{"compound": "CoSi on Si(001)", "experimental value": "CoSi on Si: Schottky barrier for electrons = 0.68 eV (n-type, highest reported value), Schottky barrier for holes = 0.38 eV (p-type)", "method": "r2SCAN with HSE06 band edges", "electron barrier height [eV]": 0.677, "hole barrier height [eV]": 0.442}
{"compound": "LaRu2(111) with a PdCoO2(01-15) overlayer, lattice match 2", "method": "r2SCAN+rVV10", "work of separation W_sep [J/m^2]": 3.68, "shortest film–substrate distance [Å]": 2.28, "contact potential difference Φ(PdCoO2) − Φ(LaRu2) [eV]": 2.54}
{"compound": "a-TiO1.22N0.52 gate dielectric on 4H-SiC", "method": "r2SCAN with hybrid band edges", "remark": "a learned potential made the glass", "valence band discontinuity ΔEv (positive if higher in 4H-SiC) [eV]": 0.777}
{"compound": "cubic CdS(110) with a CsF(110) overlayer, lattice match 2", "method": "r2SCAN+rVV10", "work of separation W_sep [J/m^2]": 0.712, "shortest film–substrate distance [Å]": 2.27, "interface dipole (ID) [eV]": -2.74}
{"compound": "4H SiC(11-20) with a Pt(111) overlayer", "method": "r2SCAN+rVV10", "shortest film–substrate distance [Å]": 2.11, "interface dipole (ID) [eV]": 0.338}
{"compound": "Fm-3m CaO(100) on P42/mnm TiO2(100), fit 2", "method": "r2SCAN+rVV10", "work of separation W_sep [J/m^2]": 0.397, "shortest film–substrate distance [Å]": 2.63, "interface dipole (ID) [eV]": -1.05}
{"compound": "La2O2S(0001)/Sc2O2S(0001) interface", "method": "r2SCAN+rVV10 with HSE06 band edges", "valence band discontinuity ΔEv (positive if higher in La2O2S) [eV]": -0.780, "conduction band discontinuity ΔEc (positive if higher in La2O2S) [eV]": 0.0604}
{"compound": "CaO(100) with a KBr(100) overlayer", "method": "r2SCAN+rVV10", "work of separation W_sep [J/m^2]": 0.260, "shortest film–substrate distance [Å]": 3.23, "interface dipole (ID) [eV]": 0.199}
{"compound": "In(101) on top of LaRhO3(110)", "method": "r2SCAN+rVV10 with HSE06 band edges", "remark": "this method failed a lab check: a barrier's change between two metals on one substrate", "electron barrier height [eV]": 0.603, "hole barrier height [eV]": 1.54}
{"compound": "a-Al0.5Si0.5N1.17 gate dielectric on 4H-SiC", "method": "dielectric-dependent PBE0", "remark": "a learned potential made the glass", "computed insulator bandgap Eg [eV]": 4.26}
{"compound": "LaY2BiTa2O12", "space_group": "#13", "method": "r2SCAN", "density [g cm⁻³]": 7.61, "decomposition energy ΔEd (compound minus competing phases) [meV atom⁻¹]": 26, "cohesive energy per atom [eV atom⁻¹]": 6.66}
{"compound": "HfN(100)/GeSe monolayer", "method": "r2SCAN+rVV10", "remark": "the sheet didn't stay whole", "unrelaxed separation energy per unit area [J/m^2]": 1.56, "interlayer distance [Å]": 2.85, "work function Φ of the contact [eV]": 2.31, "E_vac(with sheet) − E_vac(without sheet) [eV]": 1.48}
{"compound": "P63/m PrBr3(10-10) on R3m InGaZnO4(11-20)", "method": "r2SCAN+rVV10", "work of separation W_sep [J/m^2]": 0.493, "shortest film–substrate distance [Å]": 2.30, "interface dipole (ID) [eV]": 0.618}
{"compound": "I4/mcm W5Si3(100) on I41/amd CaCrO4(110)", "method": "r2SCAN+rVV10 with HSE06 band edges", "remark": "this method failed a lab check: a barrier's change between two metals on one substrate", "electron barrier height [eV]": 0.280, "hole barrier height [eV]": 3.28}
{"compound": "Cr2O3(0001) with an Al(111) overlayer", "method": "r2SCAN+rVV10", "remark": "this method failed a lab check: work of separation", "work of separation W_sep [J/m^2]": 2.04}
{"compound": "MgZr3N", "space_group": "#221", "system": "(1 1 1) facet", "method": "r2SCAN+rVV10", "WF [eV]": 4.31}